Computed values

We ran GGA-PBEsol on MgBa$_2$B$_2$O$_6$ (C2/m) and found that its lowest q = 0 optical phonon frequency ν$_{opt}$ (minus sign if imaginary) is 53.09 1/cm, its directionally averaged lattice thermal conductivity κ$_L$ at room temperature is 2.525 W/m·K and its Tr(κ$_L$)/3 at room temperature with zero isotopic mass variance is 2.544 W/m·K. We ran LDA on C54 TiGe2 (Fddd) (+1% biaxial strain in the (100) plane) and found that its lowest q = 0 optical phonon frequency ν$_{opt}$ (minus sign if imaginary) is 93.05 1/cm. We ran PET-MAD-S 1.6 (machine-learned potential) on titanium(IV) oxide (Pna2$_1$) and found that its lowest q = 0 optical phonon frequency ν$_{opt}$ (minus sign if imaginary) is 24.99 1/cm. We ran GGA-PBEsol on ordered Sc$_{0.5}$In$_{0.5}$N (P4/nmm) and found that its lowest q = 0 optical phonon frequency ν$_{opt}$ (minus sign if imaginary) is 114.8 1/cm. When Pd$_3$Au intermetallic (I4/mmm) is calculated with HSE, the lowest q = 0 optical phonon frequency ν$_{opt}$ (minus sign if imaginary) is 117.2 1/cm. We ran GGA-PBEsol on BaLaZn$_2$Si$_2$ (barium lanthanum zinc silicide) (P$\bar{3}$m1) (+1% biaxial strain parallel to (0001)) and found that its lowest q = 0 optical phonon frequency ν$_{opt}$ (minus sign if imaginary) is 71.94 1/cm. When BaAuZn$_2$Sn intermetallic (I4mm) is calculated with r²SCAN, the lowest q = 0 optical phonon frequency ν$_{opt}$ (minus sign if imaginary) is 48.85 1/cm. We ran MACE-MPA-0 (machine-learned potential) on L10 PtCo and found that its lowest q = 0 optical phonon frequency ν$_{opt}$ (minus sign if imaginary) is 146.9 1/cm. When Sb$_6$GaP$_3$As$_4$ (R3m) (lattice fixed to that of In$_6$GaP$_3$As$_4$) is calculated with PET-OMat-S (machine-learned potential), the lowest q = 0 optical phonon frequency ν$_{opt}$ (minus sign if imaginary) is -32.86 1/cm. When CdSnSe$_2$ (cadmium tin selenide) (P4/mmm) (lattice fixed to that of CdPbSe$_2$) is calculated with GGA-PBEsol, the lowest q = 0 optical phonon frequency ν$_{opt}$ (minus sign if imaginary) is 30.43 1/cm. When ZnRh2In (Fm-3m) (on the lattice of LiRh2In) is calculated with GGA-PBEsol, the lowest q = 0 optical phonon frequency ν$_{opt}$ (minus sign if imaginary) is 175.7 1/cm. We ran GGA-PBEsol on ordered Cd$_{0.8}$Mg$_{0.2}$S (I$\bar{4}$m2) and found that its lowest q = 0 optical phonon frequency ν$_{opt}$ (minus sign if imaginary) is 42.20 1/cm, its mean electronic dielectric constant ε$_∞$ is 5.807 and its n$_{avg}$ (long-wavelength limit, mean over directions) is 2.410. When CaMg$_2$H$_6$ (calcium magnesium hydride) (P4/mmm) is calculated with PBE0, the lowest q = 0 optical phonon frequency ν$_{opt}$ (minus sign if imaginary) is 158.9 1/cm. We ran HSE on Rb$_2$LiBi intermetallic (Cmcm) (-2% biaxial strain parallel to (001)) and found that its lowest q = 0 optical phonon frequency ν$_{opt}$ (minus sign if imaginary) is 37.83 1/cm. We ran r²SCAN on kesterite-type copper zinc tin sulphide (uniaxially strained by +1% along [001]) and found that its lowest q = 0 optical phonon frequency ν$_{opt}$ (minus sign if imaginary) is 77.65 1/cm. When CoNiCuAl$_2$ intermetallic (P3m1) (+4.5% [0001]/[1$\bar{1}$00] shear strain) is calculated with PET-OMat-S (machine-learned potential), the lowest q = 0 optical phonon frequency ν$_{opt}$ (minus sign if imaginary) is 129.3 1/cm. When Ag2CdSiS4 (Pmn21) (+1.6% biaxial strain in the (010) plane) is calculated with PET-OMAD-S+D3(BJ) (machine-learned potential), the lowest q = 0 optical phonon frequency ν$_{opt}$ (minus sign if imaginary) is 32.73 1/cm. When Mn$_4$Zn$_3$GaSi$_4$ (manganese zinc gallium silicide) (Amm2) is calculated with r²SCAN, the lowest q = 0 optical phonon frequency ν$_{opt}$ (minus sign if imaginary) is 108.3 1/cm. We ran PET-OMat-S (machine-learned potential) on Cd$_3$MgSeTe$_3$ (R3m) (+1.2% [11$\bar{2}$0]/[0001] shear strain) and found that its lowest q = 0 optical phonon frequency ν$_{opt}$ (minus sign if imaginary) is 23.95 1/cm. When Hf$_2$ZrGa$_3$Al$_6$ intermetallic (Fmmm) (under 4 GPa pressure) is calculated with r²SCAN, the lowest q = 0 optical phonon frequency ν$_{opt}$ (minus sign if imaginary) is 74.72 1/cm. When half-Heusler CdNaAs is calculated with GGA-PBEsol (remark: doubtful), the lowest q = 0 optical phonon frequency ν$_{opt}$ (minus sign if imaginary) is 130.7 1/cm. When titanium(IV) selenide (P4$_2$/mnm) is calculated with GGA-PBEsol, the lowest q = 0 optical phonon frequency ν$_{opt}$ (minus sign if imaginary) is 28.59 1/cm. We ran optB88-vdW on Ga$_3$AgAs$_2$Se$_2$ (P$\bar{4}$m2) and found that its lowest q = 0 optical phonon frequency ν$_{opt}$ (minus sign if imaginary) is -63.30 1/cm. We ran BEEF-vdW on CuAu-ordered copper indium disulfide (-1.5% biaxial strain parallel to (110)) and found that its lowest q = 0 optical phonon frequency ν$_{opt}$ (minus sign if imaginary) is 63.67 1/cm. When KMg$_4$As$_3$ (potassium magnesium arsenide) (R$\bar{3}$m) (lattice fixed to that of KMg$_4$Sb$_3$) is calculated with r²SCAN, the lowest q = 0 optical phonon frequency ν$_{opt}$ (minus sign if imaginary) is 48.64 1/cm. We ran rVV10 on CoZnI3Br (P1) and found that its lowest q = 0 optical phonon frequency ν$_{opt}$ (minus sign if imaginary) is 47.03 1/cm. When In$_2$Sb (indium antimonide) (P6$_3$/mmc) is calculated with GGA-PBEsol, the lowest q = 0 optical phonon frequency ν$_{opt}$ (minus sign if imaginary) is 21.63 1/cm. When LuZrGe$_4$ (lutetium zirconium germanide) (Pm) is calculated with GGA-PBEsol (remark: doubtful: it relaxed to a cell whose proportions differ from the given one's by over 8%), the lowest q = 0 optical phonon frequency ν$_{opt}$ (minus sign if imaginary) is 93.04 1/cm. We ran GGA-PBEsol on CaHfN$_2$ (calcium hafnium nitride) (P4/nmm) and found that its lowest q = 0 optical phonon frequency ν$_{opt}$ (minus sign if imaginary) is -33.19 1/cm, its mean electronic dielectric constant ε$_∞$ is 6.770 and its n$_{avg}$ (long-wavelength limit, mean over directions) is 2.602. When discandium trisulfide (R$\bar{3}$c) (-0.8% biaxial strain parallel to (11$\bar{2}$0)) is calculated with r²SCAN, the lowest q = 0 optical phonon frequency ν$_{opt}$ (minus sign if imaginary) is 121.2 1/cm, the mean electronic dielectric constant ε$_∞$ is 7.441 and the n$_{avg}$ (long-wavelength limit, mean over directions) is 2.728. When ZnTeO$_4$ (P2/c) (+3.6% biaxial strain in (010), no Poisson relaxation) is calculated with GGA-PBEsol, the lowest q = 0 optical phonon frequency ν$_{opt}$ (minus sign if imaginary) is 85.70 1/cm. When TaMoC$_2$ (tantalum molybdenum carbide) (P$\bar{6}$) is calculated with PET-MAD-S 1.6 (machine-learned potential), the lowest q = 0 optical phonon frequency ν$_{opt}$ (minus sign if imaginary) is 132.1 1/cm.